amorphous indium-gallium oxide (2:1 In:Ga), O atom (neighbours Ga at 1.92 Å (which has 3 O), In at 2.19 Å (6 O), In at 2.21 Å (5 O), In at 2.42 Å (6 O); 2.7 Å from the defect) at an O vacancy (charge 0; the missing O was bonded to 2 In and 2 Ga; nearest metals Ga at 1.6 Å, Ga at 1.7 Å, In at 2.6 Å, In at 2.8 Å and Ga at 3.4 Å) by r2SCAN (remark: not checked against measurements; a learned potential made the glass; includes a lasting rearrangement of the glass; with the core hole its sign may differ) => O 1s binding energy shift in the initial-state approximation, relative to the O mean in the pristine film 0.72 eV, initial-state O 1s core-level binding energy shift relative to the same atom in the defect-free structure 0.28 eV
amorphous gallium-zinc oxide (1:5 Ga:Zn), O atom (bonded to 1 Ga and 2 Zn; 2.92 Å from the defect) at an O vacancy holding two H (charge 0; as two H on metals; the missing O was bonded to 4 Zn; nearest metals Zn at 1.6 Å, Zn at 2.1 Å, Zn at 2.1 Å, Zn at 2.7 Å and Zn at 3.5 Å) by r2SCAN (remark: not checked against measurements; a learned potential made the glass; includes a lasting rearrangement of the glass; with the core hole its sign may differ) => O 1s binding energy shift in the initial-state approximation, relative to the O mean in the pristine film -0.05 eV, initial-state O 1s core-level binding energy shift relative to the same atom in the defect-free structure 0.17 eV